Crystal & Symmetry & System & Functional & Remark & Result & expt. \\
\hline
NSc₆Sn₂ (111) & Fm-3m, cubic & 10.3 Å thick & HSE12 & - & calculated energy gap 0.00 eV & - \\
ZrTiZn4 & F-43m & neutral Zn vacancy, 24-atom cell & DFT-HSE06 & - & density of electronic states g(E) within roughly 0.4 eV on either side of the Fermi level 0.359 states/eV per atom; spin polarization near EF 1.33 %; largest local magnetic moment (spin contribution) 1.623 Bohr magnetons & - \\
F₆GaNb (001) & Fm-3m, cubic & 4.5 Å thick & DFT (LDA) & doubtful: it includes the strain energy of another functional's geometry & surface formation energy 0.11 J/m^2 & - \\
GeMg₂Se₄ (101) & I-42m, tetragonal & 10.5 Å thick & DFT-HSE06 & - & conduction band minimum below the vacuum level 3.88 eV & - \\
Cu₂HfS₂Se (001) & C2/m, monoclinic & 6.6 Å thick & DFT-HSE06 & - & calculated energy gap 1.53 eV & - \\
ordered Ta₀.₂Nb₀.₈Mo & P4/mmm, tetragonal & - & DFT-PBEsol & - & calculated energy gap 0.00 eV & - \\
zirconium molybdate & P-3m1, trigonal & - & HSE03 & - & calculated widest gap in the density of states around EF 4.466 eV; calculated occupied-unoccupied gap 4.466 eV & - \\
La-123 & P4mm, tetragonal & - & TM & - & density of electronic states g(E) within roughly 0.4 eV on either side of the Fermi level 0.353 states/eV per atom & - \\
Au₆CuIn₂ (001) & P4₂/mnm, tetragonal & 4.0 Å thick & DFT-r2SCAN & - & surface formation energy 0.89 J/m^2 & - \\
AsOsZr & P-62m, hexagonal & - & GAM & - & calculated energy gap 0.00 eV & band gap 0 eV (C22 (Fe2P type), a metal, no gap) \\
ordered Zn₀.₅Cd₀.₅As₂ & F222, orthorhombic & - & DFT-PBEsol & - & Voigt–Reuss–Hill shear modulus 24.47 GPa; VRH-averaged elastic modulus E 63.09 GPa; ν_VRH 0.289; longitudinal wave velocity of the polycrystalline aggregate 3.765 km/s; transverse elastic wave velocity in the polycrystal 2.050 km/s; Debye temperature from elastic constants 240.5 K & - \\
GaIn₆N₇ & Imm2, orthorhombic & neutral Inᵢ defect, 28-atom simulation cell, with respect to the elemental phases & DFT-r2SCAN & - & E_form 5.82 eV & - \\
TaW₈Zr₃ & P3m1, trigonal & - & EAM (force field) & - & bulk elastic modulus 223 GPa & - \\
ordered Ta₀.₁₂₅Nb₀.₈₇₅As₀.₁₂₅P₀.₈₇₅ & P2, monoclinic & neutral V_Nb defect (site 3 of 5), 32-atom simulation cell, with respect to the elemental phases & PET-OMAD-S (machine-learned potential) & - & E_form 3.63 eV & - \\
ordered MgS₀.₅Se₀.₅ (110) & I-42d, tetragonal & 12.3 Å thick & DFT-PBEsol & - & E_vac − E_VBM 6.31 eV & - \\
AgAl₂Cu₄ (100) & I4/mmm, tetragonal & 4.5 Å thick & PET-OMat-S (machine-learned potential) & - & surface formation energy 1.44 J/m^2 & - \\
Mo₈Ta & I4/mmm, tetragonal & Pb_Mo defect (next to 6 Mo and 2 Ta), site fraction 1/24 & DFT-r2SCAN & - & density of electronic states g(E) within roughly 0.4 eV on either side of the Fermi level 0.569 states/eV per atom & - \\
Ge₄N₈SiZr & R3m, rhombohedral & neutral V_N defect (next to 3 Ge and 1 Si), 28-atom simulation cell, with respect to the elemental phases & SevenNet-l3i5 (machine-learned potential) & - & E_form 1.84 eV & - \\
Ca₂PSb₂Sc₂ & I4/mmm, tetragonal & neutral V_Ca defect, cell size N_atoms = 35 & DFT-r2SCAN & - & max. displacement of host atoms 0.218 Å & - \\
Al₃Fe₈Sc & P3m1, trigonal & neutral V_Fe defect (site 1 of 4), cell size N_atoms = 36 & DFT-r2SCAN & - & mean outward relaxation of the nearest neighbours around the defect -0.055 Å; max. displacement of host atoms 0.102 Å & - \\
Al₂HfSc₄ (0001) & R-3m, rhombohedral & 14.5 Å thick & DFT-PBEsol & - & surface formation energy 1.29 J/m^2 & - \\
SnTi₃ & Pm-3m, cubic & Ge_Sn defect, site fraction 1/8 & DFT (LDA) & - & density of electronic states g(E) within roughly 0.4 eV on either side of the Fermi level 1.487 states/eV per atom & - \\
Ca₂SrZn₂ & C2/m, monoclinic & La_Sr defect, site fraction 1/5 & r²SCAN+SOC & - & density of electronic states g(E) within roughly 0.4 eV on either side of the Fermi level 0.818 states/eV per atom & - \\
F₆PbPd & R-3, rhombohedral & Br_F defect, site fraction 1/24 & DFT-HSE06 & - & substitution energy E_sub 1.81 eV & - \\
NiPd₇Pt₄ & P-3m1, trigonal & - & DFT-PBEsol & - & lattice parameter a 2.733 Å; unit cell dimension c 26.74 Å & - \\
Mg₃Pd₄Zr & P4/mmm, tetragonal & neutral V_Mg defect (8-fold site), 32-atom simulation cell, with respect to the elemental phases & DFT-PBEsol & - & E_form 2.36 eV & - \\
ordered MgMo₀.₅W₀.₅N₂ & C2/m, monoclinic & - & DFT-r2SCAN & - & E_f -1.12 eV per atom & - \\
AlSiSrZn₂ & I4mm, tetragonal & - & SG4 & - & density of electronic states g(E) within roughly 0.2 eV on either side of the Fermi level 0.232 states/eV per atom & - \\
WTiO4 & - & (110) film, about 7 Å thick ({100} on the underlying tetragonal axes), with Se for the outermost O & DFT-HSE06 & doubtful: this k-mesh is coarse for a metal & E_vac − E_VBM 5.72 eV & - \\
BBaCuSe₃ (001) & C2/m, monoclinic & 14.1 Å thick & SCAN+rVV10 & - & calculated Eg (direct) 1.247 eV & - \\
BIr₆Ta₂ & Fm-3m, cubic & - & DFT-r2SCAN & - & density of electronic states g(E) within roughly 0.4 eV on either side of the Fermi level 0.496 states/eV per atom & - \\
Y8Si3Te4Se & R-3m & neutral Y vacancy (next to 3 Si and 3 Te), 32-atom cell, from the pure elements & DFT-PBEsol & - & E_form 4.44 eV & - \\